Simulation summary

formula; space group; theory; remark; ω_max(Γ) [cm-1]
tetragonal MgZn8; I4/mmm; PET-OMAD-S (machine-learned potential); without LO-TO splitting; 256
tetragonal CaPt2GeSi; P4/nmm; MACE-MPA-0 (machine-learned potential); without LO-TO splitting; 345
NiAs-type TiSb; -; GGA-PBEsol; without LO-TO splitting; 247
hexagonal NpP; P63/mmc; r²SCAN; "doubtful: it relaxed to a cell whose proportions differ from the given one's by over 8%; without LO-TO splitting"; 257
tetragonal Co2Al2Cu3; I4mm; PET-OMat-S (machine-learned potential); without LO-TO splitting; 355
rhombohedral AlIn4Sb3As2; R3m; PET-OMat-S (machine-learned potential); without LO-TO splitting; 335
hexagonal CrGa2; P6/mmm; PET-OMat-S (machine-learned potential); without LO-TO splitting; 237
tetragonal VAu3; I4/mmm; MACE-MPA-0 (machine-learned potential); "not the ground state; without LO-TO splitting"; 153